First-principles data

Crystal & Symmetry & Theory & Heat of formation [eV per atom] \\
\hline
V5Se4S4 & C2/m & r²SCAN & -1.09 \\
CaY2Ga2 & P4/mbm & r²SCAN & -0.56 \\
Tl3Pr2NdTe6 & C2/m & r²SCAN+rVV10 & -1.25 \\
BaPt2In5 & Immm & r²SCAN & -0.67 \\
Hf2Cr3Ir & P63/mmc & r²SCAN & -0.30 \\
Rh2AuIn & P4/mmm & r²SCAN & -0.18 \\
Mg3Rh2AuIn3 & P-62m & r²SCAN & -0.44 \\
NdPtAl & Pnma & r²SCAN & -1.14 \\